First-principles data

[HSE06 hybrid DFT] CoPt2Cu [P4/mmm, no. 123]: magnetic moment = 0.67 μB/atom
[DFT-LDA] IrAlCoCu [P3m1, no. 156]: magnetic moment = 0.15 μB/atom
[HSE06 hybrid DFT] ordered Sc2MnFeSi1.5Ge0.5 [Pm, no. 6], +1.5% (010) biaxial strain: magnetic moment = 1.09 μB/atom
[GGA-PBEsol] Zr2Nb3CrN6 [P3m1, no. 156], antiferromagnetic order between adjacent (10-10) planes: magnetic moment = 0.00 μB/atom
[r2SCAN meta-GGA] V3Te4 [C2/m, no. 12]: magnetic moment = 0.96 μB/atom
[PBEsol+SOC] AmP [R-3m, no. 166] (remark: not the ground state): magnetic moment = 0.00 μB/atom
[DFT-LDA] Co2Ga2Se5 [P-3m1, no. 164], at 1.5 gigapascals: magnetic moment = 0.12 μB/atom
[rev-vdW-DF2] MnGeSe4 [P2/m, no. 10], antiferromagnetic order between adjacent (001) planes: magnetic moment = 0.00 μB/atom
[r2SCAN meta-GGA] VTi2Si2C5 [P3m1, no. 156], +3% (11-20) biaxial strain: magnetic moment = 0.09 μB/atom
[WC] UPt2Sn [P6_3/mmc, no. 194]: magnetic moment = 0.35 μB/atom
[HSE06 hybrid DFT] Mn3Pt5 [P2/m, no. 10], +1% biaxial strain in (001), no Poisson relaxation: magnetic moment = 0.00 μB/atom
[r2SCAN+rVV10] PtNiF2 [R-3m, no. 166], +3.6% (0001) biaxial strain: magnetic moment = 0.50 μB/atom
[LDA (VWN)] Co4Cu3Al [Cm, no. 8]: magnetic moment = 0.60 μB/atom
[WC] HfCrRuAl [F-43m], spins parallel: magnetic moment = 0.74 μB/atom
[vdW-DF] Mn2NiSi [I4/mmm, no. 139]: magnetic moment = 0.77 μB/atom
[r2SCAN meta-GGA] NiPd2Fe [P4/mmm, no. 123], +1% (001) biaxial strain: magnetic moment = 1.21 μB/atom
[PBE+U] Li2Gd2Fe5Cu3 [Pmmm, no. 47]: magnetic moment = 0.35 μB/atom
[HSE06 hybrid DFT] TaNbVO6 [Cm, no. 8], ↑↑ spin arrangement: magnetic moment = 0.33 μB/atom
[HSE06 hybrid DFT] KCrF2Cl2 [P4/mmm, no. 123] (remark: not the ground state): magnetic moment = 0.50 μB/atom
[GGA-PBEsol] CuIn4AlO8 [F-43m, no. 216]: magnetic moment = 0.02 μB/atom
[SCAN] MgV2O4 [I4_1/amd, no. 141], at 10 gigapascals: magnetic moment = 0.00 μB/atom
[DFT-LDA] ZnCoS2 [P-4m2], on the lattice of ZnCoSe2: magnetic moment = 0.00 μB/atom
[MVS] Co6BSn2 [P-62m, no. 189], at the lattice parameters of Co6BGe2: magnetic moment = 0.75 μB/atom
[GGA-PBEsol] SrMnInP [P4/nmm, no. 129]: magnetic moment = 0.24 μB/atom